{"formula": "hexagonal intermetallic Mg4LaCu", "sg": "#189", "case": "neutral point defect V_Mg (next to 2 Cu, 2 La and 8 Mg), 54-atom supercell", "xc": "DFT (LDA)", "electronic DOS in a window of about ±0.4 eV centered on the Fermi energy [states/eV per atom]": 0.631}
{"formula": "In2CuMnS4", "sg": "I-42m", "case": "Re substituting for Mn, 1 in 4", "xc": "vdW-DF-cx", "electronic DOS in a window of about ±0.4 eV centered on the Fermi energy [states/eV per atom]": 0.361, "spin polarisation in the vicinity of the Fermi level [%]": -29.43, "total spin magnetic moment of the cell [μ_B]": 13.51, "maximum site-projected spin moment [μ_B]": 4.130}
{"formula": "trigonal zirconium carbide (Zr2C)", "sg": "#164", "xc": "DFT (LDA)", "electronic DOS in a window of about ±0.4 eV centered on the Fermi energy [states/eV per atom]": 0.832}
{"formula": "hexagonal close-packed Ti", "case": "point defect Zn_Ti, sublattice concentration 1/36", "xc": "DFT (LDA)", "electronic DOS in a window of about ±0.4 eV centered on the Fermi energy [states/eV per atom]": 1.321}